1. Ga3Co4Ge (No. 166), on the lattice of Co4Ga3Sn: DFT-PBEsol elastic constant C13 94.24 GPa, elastic constant C33 192.3 GPa, elastic constant C44 50.77 GPa, largest spin moment on one atom 0.575 μB, Poisson's ratio (Hill average) 0.325, longitudinal speed of sound in a polycrystal 4.902 km/s
2. BiInAg2I6 (No. 146): DFT-r2SCAN elastic constant C13 10.04 GPa, elastic constant C33 10.11 GPa, elastic constant C44 4.46 GPa, Poisson's ratio (Hill average) 0.348, longitudinal speed of sound in a polycrystal 1.844 km/s, transverse speed of sound in a polycrystal 0.890 km/s
3. HfRu2Cu (P4/mmm): DFT-r2SCAN elastic constant C13 193.5 GPa, elastic constant C33 274.7 GPa, elastic constant C44 131.3 GPa, Poisson's ratio (Hill average) 0.322, longitudinal speed of sound in a polycrystal 5.180 km/s, transverse speed of sound in a polycrystal 2.653 km/s
4. Pt2VSe5Te (No. 156): r2SCAN+rVV10 elastic constant C13 30.78 GPa, elastic constant C33 25.20 GPa, elastic constant C44 19.06 GPa, largest spin moment on one atom 1.675 μB, Poisson's ratio (Hill average) 0.307
5. Mg2Fe3Al (R-3m): DFT (LDA) elastic constant C13 60.25 GPa, elastic constant C33 234.3 GPa, elastic constant C44 69.13 GPa, largest spin moment on one atom 1.560 μB, magnetocrystalline anisotropy (positive for an easy axis) -0.242 meV/atom, magnetocrystalline anisotropy per volume (positive for an easy axis) -2.914 MJ/m³
6. CoRh (P4/nmm): DFT-PBEsol elastic constant C13 187.9 GPa, elastic constant C33 343.6 GPa, elastic constant C44 180.2 GPa, largest spin moment on one atom 1.585 μB, magnetocrystalline anisotropy (positive for an easy axis) -0.054 meV/atom, magnetocrystalline anisotropy per volume (positive for an easy axis) -0.721 MJ/m³
7. Mo2RhCo (P4/mmm): DFT-r2SCAN elastic constant C13 194.6 GPa, elastic constant C33 457.3 GPa, elastic constant C44 178.0 GPa, Poisson's ratio (Hill average) 0.288, longitudinal speed of sound in a polycrystal 6.583 km/s, transverse speed of sound in a polycrystal 3.590 km/s
8. SnAlAuSe4 (No. 82): DFT-PBEsol elastic constant C13 29.78 GPa, elastic constant C33 51.66 GPa, elastic constant C44 22.95 GPa, Poisson's ratio (Hill average) 0.297, longitudinal speed of sound in a polycrystal 3.028 km/s, transverse speed of sound in a polycrystal 1.627 km/s
9. Fe2Sr3O4I2 (No. 139): DFT-r2SCAN elastic constant C13 8.90 GPa, elastic constant C33 20.97 GPa, elastic constant C44 9.12 GPa, largest spin moment on one atom 3.518 μB, Poisson's ratio (Hill average) 0.235, longitudinal speed of sound in a polycrystal 3.469 km/s
10. TaTiScO6 (No. 163): DFT-PBEsol elastic constant C13 116.4 GPa, elastic constant C33 214.6 GPa, elastic constant C44 93.85 GPa, Poisson's ratio (Hill average) 0.286, longitudinal speed of sound in a polycrystal 7.115 km/s, transverse speed of sound in a polycrystal 3.894 km/s
11. Ga2Cr (No. 191): DFT (LDA) (remark: doubtful: it relaxed to a cell whose proportions differ from the given one's by over 8%) elastic constant C13 92.46 GPa, elastic constant C33 354.1 GPa, elastic constant C44 62.03 GPa, largest spin moment on one atom 0.000 μB, Poisson's ratio (Hill average) 0.380
12. Mn4HfSc5 (No. 123): DFT-r2SCAN elastic constant C13 51.58 GPa, elastic constant C33 89.81 GPa, elastic constant C44 49.81 GPa, largest spin moment on one atom 3.977 μB, Poisson's ratio (Hill average) 0.265, longitudinal speed of sound in a polycrystal 4.709 km/s
13. BeCdSi2As4 (I-4): DFT-r2SCAN elastic constant C13 54.87 GPa, elastic constant C33 118.5 GPa, elastic constant C44 59.09 GPa, Poisson's ratio (Hill average) 0.246, longitudinal speed of sound in a polycrystal 5.442 km/s, transverse speed of sound in a polycrystal 3.159 km/s
14. Mg3SSe2 (No. 156): DFT-PBEsol elastic constant C13 38.21 GPa, elastic constant C33 71.01 GPa, elastic constant C44 14.60 GPa, Poisson's ratio (Hill average) 0.362, longitudinal speed of sound in a polycrystal 4.942 km/s, transverse speed of sound in a polycrystal 2.295 km/s
15. LaHBrI (No. 164): r2SCAN+D3(BJ) elastic constant C13 6.86 GPa, elastic constant C33 25.54 GPa, elastic constant C44 6.46 GPa, Poisson's ratio (Hill average) 0.238
16. AlCa2LiSe4 (No. 82): DFT-HSE06 elastic constant C13 31.13 GPa, elastic constant C33 32.17 GPa, elastic constant C44 16.08 GPa, Poisson's ratio (Hill average) 0.376, longitudinal speed of sound in a polycrystal 3.864 km/s, transverse speed of sound in a polycrystal 1.725 km/s
17. Ba2InO3Br (P4/nmm): DFT-r2SCAN elastic constant C13 33.58 GPa, elastic constant C33 58.59 GPa, elastic constant C44 30.97 GPa, Poisson's ratio (Hill average) 0.258, longitudinal speed of sound in a polycrystal 4.077 km/s, transverse speed of sound in a polycrystal 2.328 km/s
18. Mg4Na2Cs2Sb3As (No. 107): DFT-PBEsol elastic constant C13 11.32 GPa, elastic constant C33 20.24 GPa, elastic constant C44 3.94 GPa, Poisson's ratio (Hill average) 0.290, longitudinal speed of sound in a polycrystal 2.890 km/s, transverse speed of sound in a polycrystal 1.572 km/s
19. CrMn2Si (No. 139): DFT (LDA) (remark: doubtful) elastic constant C13 229.0 GPa, elastic constant C33 287.8 GPa, elastic constant C44 70.71 GPa, largest spin moment on one atom 1.214 μB, magnetocrystalline anisotropy (positive for an easy axis) 0.005 meV/atom, magnetocrystalline anisotropy per volume (positive for an easy axis) 0.068 MJ/m³
20. GaCoU (No. 189): DFT-PBEsol elastic constant C13 132.2 GPa, elastic constant C33 282.8 GPa, elastic constant C44 82.84 GPa, largest spin moment on one atom 0.983 μB, Poisson's ratio (Hill average) 0.335, longitudinal speed of sound in a polycrystal 4.189 km/s
21. Ac2SeH4 (No. 166): DFT-PBEsol elastic constant C13 31.26 GPa, elastic constant C33 119.5 GPa, elastic constant C44 28.43 GPa, Poisson's ratio (Hill average) 0.258, longitudinal speed of sound in a polycrystal 3.942 km/s, transverse speed of sound in a polycrystal 2.252 km/s
22. TiScBr6 (R-3): DFT-PBEsol elastic constant C13 18.32 GPa, elastic constant C33 61.20 GPa, elastic constant C44 27.63 GPa, largest spin moment on one atom 0.853 μB, Poisson's ratio (Hill average) 0.178, longitudinal speed of sound in a polycrystal 3.496 km/s
23. RbNaRhF6 (P312): DFT-PBEsol elastic constant C13 15.68 GPa, elastic constant C33 27.24 GPa, elastic constant C44 11.65 GPa, largest spin moment on one atom 0.597 μB, Poisson's ratio (Hill average) 0.323, longitudinal speed of sound in a polycrystal 3.230 km/s
24. ZnAlPSe (R3m): DFT-PBEsol elastic constant C13 42.49 GPa, elastic constant C33 143.1 GPa, elastic constant C44 32.66 GPa, Poisson's ratio (Hill average) 0.288, longitudinal speed of sound in a polycrystal 5.639 km/s, transverse speed of sound in a polycrystal 3.077 km/s